Calculated properties

monoclinic AlBiTaNbO$_{8}$ (space group P2, monoclinic) was studied in PBEsol (remark: doubtful: the cell and its end members may not have kept one structure), where its energy of mixing from Bi2TaNbO8 and Al2TaNbO8 in the P2 structure equals 86.46 meV/atom.